First-principles data

1. InGa2Sb2As [P3m1], (11-20) surface, 6.5 Å film: PET-OMat-S (machine-learned potential) surface energy 0.38 J/m²
2. CdZnS2 [P3m1], (11-20) surface, 3.9 Å film: PBEsol surface energy 0.33 J/m²
3. Sr₂Pt₂Cd [Immm, #71], (100) surface plane, thickness t = 6.8 Å: PBEsol surface energy 0.88 J/m²
4. hexagonal close-packed osmium, (101̄0) surface plane, thickness t = 11.9 Å: PBE surface energy 3.43 J/m²
5. silicon carbide [R3̄m, #166], (112̄0) surface plane, thickness t = 13.9 Å: MACE-MPA-0 (machine-learned potential) surface energy 1.86 J/m² [experiment: SiC (hexagonal, P63mc): mean surface energy 3 J/m²]
6. BaFe₂PAs [I4mm, #107], (100) surface plane, thickness t = 3.8 Å: revPBE (remark: doubtful: it includes the strain energy of another functional's geometry) surface energy 1.20 J/m²
7. MoSi₂C₃ [Imm2, #44], (010) surface plane, thickness t = 9.7 Å: PET-OMat-S (machine-learned potential) surface energy 1.61 J/m²
8. CaWO4 [I41/a], (001) surface, 8.6 Å film: PET-MAD-S 1.6 (machine-learned potential) surface energy 0.57 J/m²
9. In5PAs2Sb2 [R3m], (11-20) surface, 6.7 Å film: PBE surface energy 0.41 J/m²
10. GaAl₃As₃Bi [R3m, #160], (112̄0) surface plane, thickness t = 8.3 Å: r²SCAN surface energy 0.59 J/m²
11. WMo₂ [P3̄m1, #164], (101̄0) surface plane, thickness t = 15.4 Å: r²SCAN (remark: doubtful: it includes the strain energy of another functional's geometry) surface energy 3.25 J/m²
12. K2S3 [Cmc21], (100) surface, 7.3 Å film: PBE surface energy 0.21 J/m²